Calculated properties

compound & system & functional & remark & vacuum-level difference ΔE_vac between the two sides (absolute value) [eV] \\
\hline
unsupported (001) nanosheet comprising 6 cationic layers of m-HfO2 (P21/c) & 1 HF adsorbed on each surface per 26 Å² cell & r²SCAN on r²SCAN+rVV10 geometries & not checked against measurements; sensitive to the arrangement of H & 0.00 \\
unsupported (100) nanosheet comprising 6 cationic layers of m-Hf0.5Zr0.5O2 (P21/c) & layered Hf/Zr ordering, 1 adsorbed NH3 per face, 27 Å² surface cell & r²SCAN on r²SCAN+rVV10 geometries & not checked against measurements; sensitive to the arrangement of H & 0.00 \\
unsupported (111) nanosheet comprising 5 cationic layers of m-ZrO2 (P21/c) & 6 H2O adsorbed on each surface per 49 Å² cell & PBEsol on r²SCAN+rVV10 geometries & not checked against measurements; some molecules are loosely bound and turn easily; sensitive to the arrangement of H & 0.01 \\